According to DFT-r2SCAN, K2Fe2AlGaH12 (space group C2) has an a-axis lattice constant of 12.47 angstrom, a lattice parameter b of 7.439 angstrom, a unit-cell edge length c of 4.294 angstrom, a density ρ of 2.651 g/cm^3, a mean nearest-neighbour distance of 1.704 angstrom and a conventional unit cell angle β of 110.1 °.